First-principles data

- Heusler MnNi2Sb: GGA-PBE largest spin moment on one atom 3.564 μB
- MnGdCsSe3 [#63]: PBE+U largest spin moment on one atom 6.870 μB
- CuMn2Ca2O5 [#65]: r2SCAN meta-GGA largest spin moment on one atom 4.180 μB
- Ni3CoO4 [#10], uniaxial strain ∥ [100]: -0.75%: PBE+U largest spin moment on one atom 2.597 μB
- CoCs3Br5 [#140], +2% biaxial strain parallel to (001), zero out-of-plane strain: rSCAN largest spin moment on one atom 2.463 μB
- VLiF4 [#109]: r2SCAN meta-GGA largest spin moment on one atom 1.855 μB
- ordered Hf0.5Ti0.5NbO4 [#35]: GGA-PBE largest spin moment on one atom 0.479 μB
- Sn4Co3MgO12 [#204]: PBE+U largest spin moment on one atom 2.690 μB